First-principles data

crystal, case, method, remark, result
"hydroxylated α-cristobalite SiO₂(101) (single silanols, 4.9 OH/nm²)", "band of the bend of OH bonded to Hf and Si (mixed with the Si-O stretch of OH bonded to Si; motion of the slab's own bonds; one mode per cell) at the reacting site after the step O-H* + Hf(OMe)4 → O-Hf(OMe)3* + MeOH, 1.6 nm² supercell", DFT (PBEsol), such values missed their lab check in r2SCAN+rVV10; the product may have lower forms, harmonic wavenumber 926 cm-1
amorphous InGaZnO₄, "O atom (bonded to 2 In, 1 Ga and 1 Zn; 3.26 Å from the defect) at interstitial H (charge -1; as a hydroxyl; nearest metals Zn at 2.2 Å, Ga at 2.2 Å, Ga at 2.6 Å, Zn at 2.8 Å and In at 3.1 Å)", DFT (r2SCAN), "not checked against measurements; a learned potential made the glass; metals trap two of the electrons, and in HSE06 such forms are almost never as stable as charge +1; includes a lasting rearrangement of the glass; without the cell's charged background, about 0.2 eV higher per unit of positive charge; with the core hole its sign may differ", initial-state O 1s binding-energy shift (relative to its element's mean in the defect-free film) 0.05 eV; initial-state O 1s binding-energy shift (relative to the same atom without the defect) -0.33 eV
reaction Ru(acac)2(CO)2* → Ru(acac)(CO)2* + acac* on Ru(0001), acac: acetylacetonate, r²SCAN+rVV10//rev-vdW-DF2, the same calculation in rev-vdW-DF2 missed its lab check; DFT didn't follow the whole path, activation barrier from the adsorbed reactant 0.76 eV; energy of the transition state relative to the gas-phase reactant -2.94 eV
reaction Ta(N(CH3)2)4(NH2)* + H* → Ta(N(CH3)2)3(NH2)* + HN(CH3)2* on N-terminated ε-TaN(10-11), -, RPBE//rev-vdW-DF2, this method puts whole depositions too far uphill, reaction energy (each species adsorbed separately) -1.82 eV